{"formula": "Si(110):H with one H on every top-layer Si atom, after uptake of 3.2 HF per nm²", "case": "1.25 nm² cell", "xc": "r2SCAN+rVV10", "remark": "a rebuilt layer, which a real surface needn't reach; from a provisional projection", "mean ICOHP per F–Si bond, added F with 1 Si neighbours [eV]": -8.48, "mean fluorine–silicon bond order (ICOBI) for added fluorine bound to 1 Si": 0.67}
{"formula": "a rearranged form of amorphous Si3N4 with F and NH, after replacing 1.7 N per nm² by 3 F each", "case": "1.16 nm² cell", "xc": "r2SCAN+rVV10", "remark": "a rebuilt layer, which a real surface needn't reach; from a provisional projection; one patch of a glass that a learned potential made", "mean ICOHP per F–Si bond, added F with 1 Si neighbours [eV]": -9.06, "mean fluorine–silicon bond order (ICOBI) for added fluorine bound to 1 Si": 0.68}
{"formula": "α-cristobalite SiO2(101) slab with 1.2 HF nm⁻² adsorbed on its F-covered face (initially 4.9 F nm⁻²)", "case": "1.63 nm² cell", "xc": "r2SCAN+rVV10", "remark": "a rebuilt layer, which a real surface needn't reach; from a provisional projection", "mean ICOHP per F–Si bond, added F with 1 Si neighbours [eV]": -9.14, "mean fluorine–silicon bond order (ICOBI) for added fluorine bound to 1 Si": 0.67}